With PBEsol+DMFT, we obtain for the (110) surface plane of HfTa2Mn3 (space group P4/mmm, #123) (d_slab = 4.3 Å) a largest lasting magnetic moment of any d shell in the paramagnetic regime of 1.286 μ_B, a maximum instantaneous local moment of a d shell of 2.337 μ_B and a m*/m_band of 2.176.
Calculations on La2RhCo3As4 (space group P-4m2, #115) with PBEsol+DMFT yield a largest lasting magnetic moment of any d shell in the paramagnetic regime of 0.579 μ_B and a maximum instantaneous local moment of a d shell of 1.508 μ_B.
With PBEsol+DMFT, we obtain for MnPdO4 (space group P-1, #2) a largest lasting magnetic moment of any d shell in the paramagnetic regime of 2.902 μ_B and a maximum instantaneous local moment of a d shell of 3.111 μ_B.
With PBEsol+DMFT, we obtain for the (11-20) surface plane of Ni2SnSb (space group P-6m2, #187) (d_slab = 5.9 Å) a largest lasting magnetic moment of any d shell in the paramagnetic regime of 0.059 μ_B, a maximum instantaneous local moment of a d shell of 0.969 μ_B and a m*/m_band of 1.207.
With PBEsol+DMFT, we obtain for the (10-10) surface of La3RhAl3Sn2 (space group P-62m) (12.9 Å film) a largest lasting magnetic moment of any d shell in the paramagnetic regime of 0.032 μ_B, a maximum instantaneous local moment of a d shell of 1.197 μ_B and a m*/m_band of 1.011.
Calculations on Si_{Ga} in MAX-phase Ti2GaN (1-in-8 replacement) with PBEsol+DMFT yield a largest lasting magnetic moment of any d shell in the paramagnetic regime of 0.096 μ_B and a maximum instantaneous local moment of a d shell of 1.555 μ_B.
With PBEsol+DMFT, we obtain for the (100) surface of MnTiO3 (space group Pnma) (10.6 Å film) (remark: not the ground state) a largest lasting magnetic moment of any d shell in the paramagnetic regime of 4.834 μ_B and a maximum instantaneous local moment of a d shell of 4.851 μ_B.
Calculations on MnPt2Ag (space group P4/mmm, #123) with PBEsol+DMFT yield a largest lasting magnetic moment of any d shell in the paramagnetic regime of 3.923 μ_B and a maximum instantaneous local moment of a d shell of 4.034 μ_B.
Calculations on the (110) surface of FeNiCu2 (space group P4mm) (3.5 Å film) with PBEsol+DMFT yield a largest lasting magnetic moment of any d shell in the paramagnetic regime of 2.736 μ_B and a maximum instantaneous local moment of a d shell of 2.870 μ_B.
Calculations on neutral Sb_{Fe} in Ca3Fe3Si2SbO14 (space group P321, #150) (simulation box of 46 atoms) with PBEsol+DMFT (remark: not the ground state) yield a largest lasting magnetic moment of any d shell in the paramagnetic regime of 4.761 μ_B and a maximum instantaneous local moment of a d shell of 4.784 μ_B.
Calculations on Ca3NiMnO6 (space group R-3c, #167) with PBEsol+DMFT (remark: not the ground state) yield a largest lasting magnetic moment of any d shell in the paramagnetic regime of 2.931 μ_B and a maximum instantaneous local moment of a d shell of 3.127 μ_B.
Calculations on Mo2WAl3O12 (space group C2/m) with PBEsol+DMFT yield a largest lasting magnetic moment of any d shell in the paramagnetic regime of 0.310 μ_B, a maximum instantaneous local moment of a d shell of 1.580 μ_B and a m*/m_band of 1.483.
With PBEsol+DMFT, we obtain for neutral Mo_{Pt} in Mo2RhPt (space group P4/mmm, #123) (simulation box of 32 atoms) a largest lasting magnetic moment of any d shell in the paramagnetic regime of 0.148 μ_B and a maximum instantaneous local moment of a d shell of 1.771 μ_B.
Calculations on the (10-11) surface plane of Fe3Ga2 (space group R-3m, #166) (d_slab = 4.2 Å) with PBEsol+DMFT yield a largest lasting magnetic moment of any d shell in the paramagnetic regime of 2.561 μ_B and a maximum instantaneous local moment of a d shell of 2.748 μ_B.
Calculations on YCu2O4 (space group C2/c, #15) with PBEsol+DMFT yield a largest lasting magnetic moment of any d shell in the paramagnetic regime of 0.326 μ_B and a maximum instantaneous local moment of a d shell of 0.864 μ_B.
Calculations on GdNiO3 (space group R-3c, #167) with PBEsol+DMFT yield a largest lasting magnetic moment of any d shell in the paramagnetic regime of 0.580 μ_B and a maximum instantaneous local moment of a d shell of 1.351 μ_B.
Calculations on corundum-type V2O3 (space group R-3c, #167) with PBEsol+DMFT yield a largest lasting magnetic moment of any d shell in the paramagnetic regime of 1.623 μ_B and a maximum instantaneous local moment of a d shell of 2.059 μ_B.
Calculations on Y substituting for La in La3MnAlS7 (space group P63) (1 in 6) with PBEsol+DMFT (remark: not the ground state) yield a largest lasting magnetic moment of any d shell in the paramagnetic regime of 4.698 μ_B and a maximum instantaneous local moment of a d shell of 4.730 μ_B.
Calculations on Na2FeBr4 (space group Cmmm, #65) with PBEsol+DMFT yield a largest lasting magnetic moment of any d shell in the paramagnetic regime of 3.893 μ_B and a maximum instantaneous local moment of a d shell of 3.907 μ_B.
Calculations on the (010) surface plane of C54 RuAl2 (d_slab = 6.0 Å) with PBEsol+DMFT yield a largest lasting magnetic moment of any d shell in the paramagnetic regime of 0.113 μ_B, a maximum instantaneous local moment of a d shell of 1.431 μ_B and a m*/m_band of 1.104.
With PBEsol+DMFT, we obtain for neutral Cr_{Sc} in ScIn2CrS6 (space group R3, #146) (simulation box of 40 atoms) a largest lasting magnetic moment of any d shell in the paramagnetic regime of 3.160 μ_B and a maximum instantaneous local moment of a d shell of 3.359 μ_B.
With PBEsol+DMFT, we obtain for the (100) surface of NbCo5 (space group Cmmm) (5.3 Å film) a largest lasting magnetic moment of any d shell in the paramagnetic regime of 1.535 μ_B, a maximum instantaneous local moment of a d shell of 1.846 μ_B and a m*/m_band of 3.635.
Calculations on a sheet of Ni2Se3S (space group C2/m) (1 layer) with PBEsol+DMFT yield a largest lasting magnetic moment of any d shell in the paramagnetic regime of 0.049 μ_B, a maximum instantaneous local moment of a d shell of 1.105 μ_B and a m*/m_band of 1.090.
Calculations on SrYNi2Ge4 (space group C2) with PBEsol+DMFT yield a largest lasting magnetic moment of any d shell in the paramagnetic regime of 0.056 μ_B and a maximum instantaneous local moment of a d shell of 0.985 μ_B.